Computed values

Calculations on oxygen vacancies in alpha-aluminium oxide (R3̄c, rhombohedral) (N_defect = 1E+20 cm-3, zero defect charge) with HSE06 (partly with r2SCAN force constants) + T-matrix and Boltzmann transport (remark: the same calculation in r2SCAN missed its lab check; a lower structure may have been missed; this charge state may not be the stable one) yield a mean phonon-defect scattering rate τ⁻¹ at a frequency of 2 THz of 0.26 ns⁻¹, a mean phonon-defect scattering rate τ⁻¹ at a frequency of 3 THz of 1.3 ns⁻¹, a mean phonon-defect scattering rate τ⁻¹ at a frequency of 4 THz of 5.0 ns⁻¹, a mean phonon-defect scattering rate τ⁻¹ at a frequency of 6 THz of 85 ns⁻¹, a mean phonon-defect scattering rate τ⁻¹ at a frequency of 8 THz of 78 ns⁻¹ and a mean phonon-defect scattering rate τ⁻¹ at a frequency of 12 THz of 70 ns⁻¹.

Calculations on Bi at the Al position in aluminium nitride (AlN) (+2 charge state, 1 × 10²⁰ defects per cm³, excluding phonon scattering by free carriers) with r2SCAN + T-matrix and Boltzmann transport (remark: this method missed its lab check on dopants that give free carriers; the defect's scattering is probably a little low) yield a mean phonon-defect scattering rate τ⁻¹ at a frequency of 2 THz of 16 ns⁻¹, a mean phonon-defect scattering rate τ⁻¹ at a frequency of 3 THz of 720 ns⁻¹, a mean phonon-defect scattering rate τ⁻¹ at a frequency of 4 THz of 210 ns⁻¹, a mean phonon-defect scattering rate τ⁻¹ at a frequency of 6 THz of 70 ns⁻¹, a mean phonon-defect scattering rate τ⁻¹ at a frequency of 8 THz of 110 ns⁻¹ and a mean phonon-defect scattering rate τ⁻¹ at a frequency of 12 THz of 110 ns⁻¹.